{"formula": "Li6SbAs", "sg": "I4_1/amd, tetragonal", "xc": "DFT-r2SCAN", "net spin moment [μB per atom]": 0.0}
{"formula": "CoV2O5F2", "sg": "Pnc2", "xc": "r2SCAN+U", "minimum of the donor d character at the valence band edge and the acceptor d character at the conduction band edge [%]": 80}
{"formula": "LiCr3TeO8", "sg": "R3m, rhombohedral", "xc": "DFT-HSE06", "band gap narrowing due to parallel spin alignment (HSE06) [eV]": 0.53, "HSE06 energy gap of the FM spin configuration [eV]": 1.87}
{"formula": "SrPbS2", "sg": "P4/mmm, tetragonal", "xc": "DFT-HSE06", "calculated smallest direct gap [eV]": 1.34}
{"formula": "VN2Cl2", "sg": "Immm", "xc": "r2SCAN+rVV10", "max. atomic moment [μB]": 1.83, "net magnetization [T]": 0.00, "ferromagnetic stabilization energy relative to the lowest competing magnetic order [meV per magnetic atom]": -130.2}
{"formula": "HfBBi", "sg": "P-3m1", "xc": "r2SCAN+D4", "calculated electronic band gap [eV]": 0.0}
{"formula": "La2MgGeO6", "sg": "R-3", "xc": "DFT-PBE", "net spin moment [μB per atom]": 0.0}
{"formula": "LiNiOsO4", "sg": "Imma, orthorhombic", "xc": "r2SCAN+U", "max. atomic moment [μB]": 1.61, "net magnetization [T]": 0.14, "unsigned degree of spin polarisation at EF [%]": 18, "ferromagnetic stabilization energy relative to the lowest competing magnetic order [meV per magnetic atom]": -86}
{"formula": "URh2GaGe", "sg": "P4/nmm", "xc": "DFT-r2SCAN", "ΔEf [eV/atom]": -0.7}
{"formula": "Tl6SnI10", "sg": "P-31c, trigonal", "xc": "r2SCAN+rVV10", "net spin moment [μB per atom]": 0.0}
{"formula": "h-magnesium monoxide", "xc": "r2SCAN+rVV10", "bulk modulus K [GPa]": 140, "experiment": "MgO (phase not stated): bulk modulus = 160 GPa (single crystal, adiabatic, Birch-Murnaghan fit, shock-wave Hugoniot)"}
{"formula": "PbBi2Se4", "sg": "R-3m, rhombohedral", "xc": "HSE06+D3", "calculated electronic band gap [eV]": 0.6, "experiment": "band gap = 0.32 eV"}